Simulation summary

formula & case & functional & remark & result \\
\hline
initially bare monoclinic HfO2(-111), after adsorbing 5.3 HCl per nm² & reaction HCl(g) → HCl(surface, split or whole), 1.31 nm² cell & rev-vdW-DF2//r²SCAN+rVV10 & not checked against measurements; a rebuilt layer, which a real surface needn't reach & mean reaction energy (from zero up to this coverage) -1.48 eV; mean reaction energy (from 3.1 per nm² up to this coverage) -1.16 eV \\
initially unpassivated molybdenum (100) surface with nitrogen adsorbed to an areal density of 5.1 atoms/nm² & reaction N(g) → N(surface), 0.79 nm² supercell & RPBE//r²SCAN+rVV10 & r2SCAN+rVV10 missed its lab check; r2SCAN+rVV10's magnetism here may be an artefact & mean reaction energy (from zero up to this coverage) -7.19 eV \\
initially unpassivated copper (111) surface with nitrogen adsorbed to an areal density of 13.7 atoms/nm² & reaction 1/2 N2(g) → N(surface), 0.66 nm² supercell & RPBE//r²SCAN+rVV10 & r2SCAN+rVV10 missed its lab check; a rebuilt layer, which a real surface needn't reach & mean reaction energy (from zero up to this coverage) 1.52 eV; mean reaction energy (from 9.1 per nm² up to this coverage) 1.89 eV \\
initially unpassivated aluminum (110) surface with oxygen adsorbed to an areal density of 17.8 atoms/nm² & reaction 1/2 O2(g) → O(surface), 0.90 nm² supercell & r²SCAN+rVV10 & this method missed its lab check; a rebuilt layer, which a real surface needn't reach & mean reaction energy (from zero up to this coverage) -5.03 eV; mean reaction energy (from 13.3 per nm² up to this coverage) -5.34 eV \\
Si(100)-(2×1):H (one H on each dimer atom) with 0.8 H per nm² replaced by I & reaction H(surface) + HI(g) → I(surface) + H2(g), 1.18 nm² supercell & RPBE//r²SCAN+rVV10 & r2SCAN+rVV10 missed its lab check on metals & mean reaction energy (from zero up to this coverage) -0.68 eV \\
initially bare bixbyite In2O3(111), after replacing 1.7 O per nm² by 2 F each & reaction O(surface) + 2 HF(g) → 2 F(surface) + H2O(g), 1.78 nm² cell & r²SCAN+rVV10 & not checked against measurements & mean reaction energy (from zero up to this coverage) -2.26 eV; mean reaction energy (from 0.6 per nm² up to this coverage) -2.22 eV \\
initially unpassivated iridium (111) surface with sulfur adsorbed to an areal density of 3.9 atoms/nm² & reaction S(g) → S(surface), 0.76 nm² supercell & RPBE//r²SCAN+rVV10 & r2SCAN+rVV10 missed its lab check & mean reaction energy (from zero up to this coverage) -4.82 eV \\
α-quartz SiO2(0001) with an initial geminal silanol density of 9.7 OH nm⁻², following HF adsorption at 0.7 nm⁻² & reaction HF(g) → HF(surface, split or whole), 1.44 nm² supercell & HSE06//r²SCAN+rVV10 & not checked against measurements & mean reaction energy (from zero up to this coverage) -0.60 eV \\